Task: estimate the SCAN result for TiNbO4 (Cmmm).
Answer: density of states within about 0.2 eV of the Fermi level 0.535 states/eV per atom

Task: estimate the DFT-PBE result for TaNb2N3 (#8) (biaxial ε∥ = +1.5%, (001) plane) (remark: doubtful).
Answer: density of states within about 0.2 eV of the Fermi level 0.080 states/eV per atom

Task: estimate the AM05 result for TiPdZn2 (#225) (uniaxial [110] strain of +1.6%).
Answer: density of states within about 0.2 eV of the Fermi level 0.493 states/eV per atom, mean Fermi velocity 3.147 10⁵ m/s, energy relative to the unstrained cell 1.581 meV/atom and uniaxial stress, positive in tension 2.456 GPa

Q: What does DFT-PBEsol give for AgAl (P-6m2) (+2.4% biaxial strain in the (0001) plane)?
A: The density of states within about 0.2 eV of the Fermi level is 0.256 states/eV per atom, the mean Fermi velocity is 9.675 10⁵ m/s, the energy relative to the unstrained cell is 10.18 meV/atom and the mean in-plane stress, positive in tension is 3.829 GPa.